a single Mo adatom at a B step (with a triangular microfacet) of Rh(111) by transition-state theory on r2SCAN+rVV10 with PBEsol's prefactor (remark: this method missed its lab check on barriers; the adatom is metastable, as it's lower once it enters or rearranges the surface; the slab's magnetism may be an artefact) => downhill hop rate across the step edge, per path, 25 °C 3100 s⁻¹, downhill hop rate across the step edge, per path, 100 °C 210000 s⁻¹, downhill hop rate across the step edge, per path, 250 °C 2.6e+07 s⁻¹, downhill hop rate across the step edge, per path, 400 °C 3.7e+08 s⁻¹
a single Cu adatom at an A step (with a square microfacet), with Sb in every second site of its edge, of Cu(111) by transition-state theory on PBEsol with r2SCAN+rVV10's prefactor (remark: the same calculation in r2SCAN+rVV10 missed its lab check on barriers; the adatom is metastable, as it's lower once it enters or rearranges the surface; the added element's arrangement is assumed) => downhill hop rate across the step edge, per path, 25 °C 0.0026 s⁻¹, downhill hop rate across the step edge, per path, 100 °C 2.7 s⁻¹, downhill hop rate across the step edge, per path, 250 °C 7400 s⁻¹, downhill hop rate across the step edge, per path, 400 °C 600000 s⁻¹
single Ru adatom at an Cu-decorated B step of Ru(0001) (triangular microfacet, Cu in every third edge site) by transition-state theory on RPBE with PBEsol's prefactor (remark: the same calculation in r2SCAN+rVV10 missed its lab check on barriers; functionals disagree on its spin; the added element's arrangement is assumed) => downhill hop rate across the step edge, per path, 25 °C 7.8 s⁻¹, downhill hop rate across the step edge, per path, 100 °C 1600 s⁻¹, downhill hop rate across the step edge, per path, 250 °C 720000 s⁻¹, downhill hop rate across the step edge, per path, 400 °C 2.1e+07 s⁻¹
single Ir adatom at an A-type step on Ir(111) with Zn in every other edge site by transition-state theory on PBEsol with r2SCAN+rVV10's prefactor (remark: the same calculation in r2SCAN+rVV10 missed its lab check on barriers; the adatom is metastable, as it's lower once it enters or rearranges the surface; the added element's arrangement is assumed) => downhill hop rate across the step edge, per path, 25 °C 1.4e-07 s⁻¹, downhill hop rate across the step edge, per path, 100 °C 0.0010 s⁻¹, downhill hop rate across the step edge, per path, 250 °C 28 s⁻¹, downhill hop rate across the step edge, per path, 400 °C 7800 s⁻¹
one adsorbed Mo atom at a step along the close-packed direction of Mo(110) with an alternating Mo–Zn edge by transition-state theory on r2SCAN+rVV10 (remark: this method missed its lab check on barriers; the adatom is metastable, as it's lower once it enters or rearranges the surface; the slab's magnetism may be an artefact; the added element's arrangement is assumed) => downhill hop rate across the step edge, per path, 25 °C 2e-21 s⁻¹, downhill hop rate across the step edge, per path, 100 °C 1.1e-14 s⁻¹, downhill hop rate across the step edge, per path, 250 °C 5.3e-07 s⁻¹, downhill hop rate across the step edge, per path, 400 °C 0.0095 s⁻¹